1. O₉Sr₃Ti₂Zr (P-3m1), -1.5% [0001] uniaxial strain: DFT-LDA mean transverse strain ε_trans 0.431 %
2. CuS (P42/mmc), -1.6% uniaxial strain along [100]: DFT (PBEsol) (remark: doubtful) mean transverse strain ε_trans 0.347 %
3. Cd₂S₂SeZn (P3m1), +2.4% [11-20] uniaxial strain: DFT (PBE) mean transverse strain ε_trans -0.791 %
4. O₃Sc₂ (R-3c), -1% [0001] uniaxial strain: DFT (PBEsol) mean transverse strain ε_trans 0.240 %
5. GePbSn₂ (P3m1), -2% [0001] uniaxial strain: DFT (PBEsol) mean transverse strain ε_trans 0.573 %
6. ordered GaTe₀.₅Se₀.₅ (P-6m2), +1.6% [1-100] uniaxial strain: PBE+D3(BJ) mean transverse strain ε_trans -0.361 %
7. L11 NiCu (R-3m), -2.4% uniaxial strain along [1-100]: DFT-LDA (remark: doubtful) mean transverse strain ε_trans 0.839 %
8. gamma-BrCu (F-43m), +1% [111] uniaxial strain: DFT (PBEsol) (remark: doubtful) mean transverse strain ε_trans -0.368 %